Computed values

According to a mean-field microkinetic model on optB88-vdW//rev-vdW-DF2 (worse than guessing on published processes), thermal ALD of Ru on Ru(10-15) from (1-isopropyl-4-methylbenzene)(cyclohexa-1,3-diene)ruthenium and O2 (doses: 10 Pa for 2 s then 100 Pa for 10 s, with 5 s purges, chd: 1,3-cyclohexadiene, cymene: p-cymene) (remark: this model missed its lab check; every site acts as a step edge in the model; the precursor already loosens a ligand as it lands; the model has no sink for the precursor's carbon, so any that stays limits growth; no sign that the precursor is stable; saturation is unsure, as dense layers rebuild the surface; near this end, growth that counts as self-limited may still rise with the dose) has an upper bound of the ALD temperature window, 50–400 °C scan of 325 °C. According to a mean-field microkinetic model on optB88-vdW//rev-vdW-DF2 (worse than guessing on published processes), thermal AB-cycle ALD of TiN (A = Ti(C6H6)2, B = (CH3)2NNH2) on N/Ti-terminated TiN(100) (doses: 10 Pa for 2 s then 100 Pa for 10 s, with 5 s purges) (remark: this model missed its lab check; the model lacks some of a nitride's states, so a lack of growth may be false; growth from the precursor alone may be false; the model has no sink for the precursor's carbon, so any that stays limits growth; no sign that the precursor is stable) has an upper bound of the ALD temperature window, 50–400 °C scan of 400 °C. At the level of a mean-field microkinetic model on rev-vdW-DF2 (worse than guessing on published processes), thermal ALD of Rh on Rh(100) from Rh(MeCp)(chd), then O3 (doses: 10 Pa for 2 s then 100 Pa for 10 s, with 5 s purges, chd: 1,3-cyclohexadiene) (remark: this model missed its lab check; the model has no sink for the precursor's carbon, so any that stays limits growth; no sign that the precursor is stable; saturation is unsure, as dense layers rebuild the surface; the precursor may go on decomposing, so the real window may end far lower; the film may be impure) shows an upper bound of the ALD temperature window, 50–400 °C scan of 400 °C. According to a mean-field microkinetic model on rev-vdW-DF2 (worse than guessing on published processes), thermal ALD of Ni on Ni(111) from Ni(iPr-dad)2, then O2, then H2 (doses: 10 Pa for 2 s then 100 Pa for 10 s then 100 Pa for 10 s, with 5 s purges, iPr-dad: 1,4-diisopropyl-1,4-diazabutadiene) (remark: this model missed its lab check; may miss an oxide, with no Hubbard U; the model has no sink for the precursor's carbon, so any that stays limits growth; no sign that the precursor is stable; the precursor may go on decomposing, so the real window may end far lower; the film may be impure) has an upper bound of the ALD temperature window, 50–400 °C scan of 400 °C. According to a mean-field microkinetic model on r²SCAN+rVV10//rev-vdW-DF2 (worse than guessing on published processes), Ir deposition on the Ir(100) substrate by thermal ALD with Ir(acetylacetonate)(CO)2, O3 and H2 dosed in that order (doses: 10 Pa for 2 s then 100 Pa for 10 s then 100 Pa for 10 s, with 5 s purges, acac: acetylacetonate) (remark: this model missed its lab check; the model has no sink for the precursor's carbon, so any that stays limits growth; no sign that the precursor is stable) has an upper bound of the ALD temperature window, 50–400 °C scan of 400 °C. According to a mean-field microkinetic model on r²SCAN+rVV10//rev-vdW-DF2 (worse than guessing on published processes), the thermal ALD recipe for Cu on Cu(111) (Cu(acac)2 dose, purge, CH3CH(CH3)OH dose, purge) (doses: 10 Pa for 2 s then 100 Pa for 10 s, with 5 s purges, acac: acetylacetonate) (remark: this model missed its lab check; the precursor already loosens a ligand as it lands; the model has no sink for the precursor's carbon, so any that stays limits growth; no sign that the precursor is stable; near this end, a gap in growth may be false, as a full layer can jam in the model) has an upper bound of the ALD temperature window, 50–400 °C scan of 375 °C. According to a mean-field microkinetic model on optB88-vdW//rev-vdW-DF2 (worse than guessing on published processes), thermal ALD of CuAl on Al/Cu-terminated η2-CuAl(001) (axes b < c < a) from [Cu(iPr-amd)]2, then AlH(CH3)2 (doses: 10 Pa for 2 s then 100 Pa for 10 s, with 5 s purges, iPr-amd: N,N'-diisopropylacetamidinate) (remark: this model missed its lab check; the window may not be saturated; growth from the precursor alone may be false; the precursor already loosens a ligand as it lands; the model has no sink for the precursor's carbon, so any that stays limits growth; no sign that the precursor is stable) has an upper bound of the ALD temperature window, 50–400 °C scan of 50 °C.